Computed values

r2SCAN+rVV10 predicts that an N atom (in a molecule with no bond to the surface; bonded to 2 N) of intact adsorbed benzotriazole on ruthenium (0001) bearing a complete H adlayer in the fcc positions (at a coverage of 0.99/nm²) has a shortest bond length N-N of 1.29 Å, a longest bond length N-N of 1.36 Å and a height above the adsorbate-free surface's top heavy atom of 3.6 Å.